We ran r2SCAN+rVV10 on the reaction SiH2Cl2(g) → SiH2Cl* + Cl* (dissociative adsorption) at the two atoms of one dimer (bare Ge and bare Ge) on H-terminated Si0.5Ge0.5(001)-(2×1) apart from the reaction site, pseudomorphically strained to Si (−2.0%) (in-plane supercell area 2.36 nm²) (remark: not checked against measurements; one random arrangement of the alloy) and found that its adsorption energy before reaction (negative if bound) is -0.43 eV and its reaction energy (from the separated reactants to the product) is -1.58 eV. When the etch step (*N)Si(OH)3 + H2O(g) → *NH + Si(OH)4(g) (H2O breaking the last Si-N back bond; once the site has reacted with 2 H2O) on a-Si3N4 (NH2 areal density = 4.3 nm⁻², NH areal density = 4.3 nm⁻²) (reaction site: Si, initial bonds to O: 1.62, 1.64 and 1.64 Å, to N: 1.75 Å, bond broken: 1.75 Å, cell area: 1.16 nm²) is calculated with RPBE//r2SCAN+rVV10 (remark: not checked against measurements; one patch of a glass that a learned potential made; one site of one small amorphous model; the surface is metastable, as it has a lower form), the adsorption energy before reaction (negative if bound) is -0.10 eV.